Computed values

With DFT (r2SCAN), we obtain for tetragonal CaRhPtGa₂ (space group P4/nmm, no. 129) an average volume per atom of 18.4 Å^3/atom.